First-principles data

low-cristobalite SiO2(101) with 4.9 F per nm², ligand transfer F* + Al(C2H5)3 → C2H5* + AlF(C2H5)2, which hands C2H5 to a top Si atom (originally bonded to 3 O and 1 F), A = 1.63 nm² per surface cell by r2SCAN+rVV10 => QTAIM charge of the reacting Si atom in the transition state 3.29 e, QTAIM charge of the reacting F atom in the transition state -0.93 e, QTAIM charge of the reacting Al atom in the transition state 2.40 e, QTAIM charge of the reacting C atom in the transition state -0.70 e